DFT results

gaseous GeF4(OMe2), name: (dimethyl ether)tetrafluorogermanium | ωB97M-V//ωB97X-D3(BJ) | Ge 4s share of the extra electron's orbital in the fragmented anion: 38 % | F 2p share of the extra electron's orbital in the fragmented anion: 35 % | Ge 4p share of the extra electron's orbital in the fragmented anion: 20 % | share of the extra electron's orbital in the fragmented anion that lies outside the free atoms' occupied shells: 5 % | root-mean-square radius of the extra electron's orbital in the fragmented anion: 1.7 Å